- AlGeTe₃, Bi substituting for Ge (Bi(Ge)) in a sheet, 1 in 4: DFT (PBEsol) (remark: doubtful) work function φ 5.13 eV
- orthorhombic ZrNiB₄ (zirconium nickel boride) [No. 65], (010) facet, 9.1 Å film: DFT (PBEsol) work function φ 4.39 eV
- orthorhombic Sc₂ZrO (scandium zirconium oxide) [No. 65], (100) facet, 7.2 Å film: MVS work function φ 3.73 eV
- orthorhombic InTeS(110) surface [No. 63], 11.3 Å film: DFT-LDA work function φ 5.14 eV